Computed values

[DFT-PBEsol] Li2BaTa2O7 (No. 139), V(Ta)[0], simulation box of 24 atoms: net spin magnetic moment per cell = 4.999 μB, largest single-site spin moment (m_max) = 0.923 μB
[PBE+D3(BJ)] MoVS4 (No. 187), Fe(V), substituted fraction x = 1/4 (remark: doubtful): net spin magnetic moment per cell = 0.000 μB
[DFT-PBE] KFeSe2 (No. 15), V(Se)[0], simulation box of 32 atoms: net spin magnetic moment per cell = 0.000 μB, largest single-site spin moment (m_max) = 3.065 μB
[DFT-PBE] tetragonal barium dioxide, Cl(O), 25% Cl-doped: net spin magnetic moment per cell = 1 μB, largest single-site spin moment (m_max) = 0.521 μB